Formula	Space group	Case	Method	Remark	Result
4H-SiC	-	Pt substituting for C, 1×10²⁰ cm⁻³ neutral defects on carbon k sites in 4H	r2SCAN + T-matrix and Boltzmann transport	this method missed its lab check	κ_lat perpendicular to c at 300 K 117 W/mK; lattice contribution to the thermal conductivity in the c direction at 300 K 107 W/mK
tetragonal (P42/nmc) Hf0.5Zr0.5O2 with Al on 6.25% of the cation sites and compensating vacancies on 1.56% of the O sites	-	clamped to the polar phase's (001) plane at 0% biaxial strain, in its own lowest orientation, one quasi-random Hf15Zr15Al2O63 cell	r2SCAN+rVV10	not checked against measurements; the tetragonal cell is distorted, and is tetragonal only on average	calculated bandgap (counting any defect levels) 4.50 eV
gaseous SiClBrI2	-	name: bromochlorodiiodosilane	r2SCAN-D4//ωB97X-D3(BJ)	this method's mean absolute error is over its lab check's limit	vertical IP 9.23 eV
SiIN(C(CH3)(NCH3))(CH3)* → Me-amd* + SiI* on the Si-terminated NiSi2(111) surface	-	Me-amd: N,N'-dimethylacetamidinate	rev-vdW-DF2	not checked against measurements	surface reaction energy ΔE, each adsorbate in its own cell 0.01 eV
amorphous phase of In-Ga-Zn-O with 10:1:1 cation stoichiometry	-	O atom (bonded to 3 In and 1 Ga; 2.65 Å from the defect) at an O vacancy (charge 0; the missing O was bonded to 3 In; nearest metals In at 1.3 Å, In at 1.9 Å, In at 2.5 Å, In at 3.6 Å and In at 3.6 Å)	r2SCAN	such values missed their lab check; a learned potential made the glass; includes a lasting rearrangement of the glass	C_Q(¹⁷O) 2.56 MHz; EFG asymmetry parameter η 0.35
amorphous Al2O3 with 7.2 OH per nm²	-	reaction Mo(C6H6)2 → Mo(C6H6)* + C6H6 at a full inhibitor layer of acetylacetone (enol) (bound by Hacac + OH* → C5H7O2* + H2O; 3.6 per nm²), 1.11 nm² cell, gas at 10 Pa	transition-state theory on r2SCAN+rVV10	not checked against measurements; a higher saddle may lie on the way; from a constrained structure, not a true saddle; one patch of a glass that a learned potential made; the slab has a lower form; with estimated vibrations	base-10 logarithm of the Arrhenius A factor for reaction from the adsorbed precursor state in s⁻¹ at 250 °C 13.5; log10 of the forward rate constant from the adsorbed state (s⁻¹) at 250 °C -31.6
beta-Si3N4	P63/m	Pt on Si's site, charge -4, Pt relaxed off the site, no free-carrier scattering, 1e20 defects/cm³, averaged over directions	HSE06 (partly with r2SCAN force constants) + T-matrix and Boltzmann transport	the same calculation in r2SCAN missed its lab check on dopants that give free carriers; the defect's scattering is probably a little low; this method makes the pure crystal's conductivity far too high; a defect's relative effect may be much too large	loss of lattice thermal conductivity (LTC) at 300 K 79 %
bare ruthenium(0001)	-	reaction Hf(NEtMe)4 → C12H31HfN4* + H* (by C-H scission; Hf(NEtMe)4 = tetrakis(ethylmethylamido)hafnium) at a full inhibitor layer of bis(dimethylamino)dimethylsilane (bound by SiMe2(NMe2)2 → SiC6H17N2* + ½ H2; 1.9 per nm²), lateral cell area: 1.57 nm²	r2SCAN+rVV10	the inhibitors move aside, over an unknown barrier	reacting C–H bond distance at the saddle point 1.57 Å; reacting H–Ru bond distance at the saddle point 3.37 Å; reacting C–Ru bond distance at the saddle point 2.31 Å
reactant complex of the gas-phase protolysis Ir(EtCp)(chd) + HCl → Ir(chd)Cl + EtCpH	-	singlet; EtCpH: 1-ethylcyclopentadiene, chd: 1,3-cyclohexadiene	ωB97M-V//ωB97X-D3(BJ)	not checked against measurements	H(298 K) − ΣH(free reactants, 298 K) -25.4 kJ/mol
otherwise clean Si(001)-(2×1) with all first-layer atoms being Ge	-	reaction Ge2H5* → GeH2* + GeH3* (decomposition of an adsorbed fragment; the group's GeH3 moves to a surface Ge atom that is three or more bonds from its site, and its Ge atom bonds to a surface Ge atom that is bonded to its site) at the two atoms of one dimer (Ge-Ge2H5 and Ge-H), 2.36 nm² slab cell	r2SCAN+rVV10	other bonds change too	ΔZPE‡ -0.09 eV; change in the calculated reaction energy on including ZPE -0.04 eV
gas-phase electron-impact dissociative ionization GaCl2(OSiH3) + e⁻ → Cl⁺ + GaCl(OSiH3) + 2e⁻	-	-	B2GP-PLYP-D3(BJ)//ωB97X-D3(BJ)	not checked against measurements	thermochemical threshold at 0 K 17.04 eV
amorphous fluorinated silicon oxide (SiOF) with 7 at.% fluorine (simulation cell Si36F8O68)	-	reaction Si-F + NH3 → Si-NH2 + HF of one molecule with one Si-F bond, one 1.58 Å bond chosen for a low-energy final state, first coordination shell 1 F + 3 O around the attacked Si and 1 Si around the leaving F	PBE0-D3(BJ) on r2SCAN+rVV10 geometries	barely checked against measurements; the glass is a bond-switching model; probably about 0.2 eV too low, to judge by coupled cluster on molecules	transition-state energy relative to the gas-phase molecule and pristine glass 0.70 eV; ΔE‡ relative to the molecule's lowest minimum beside the bond 1.01 eV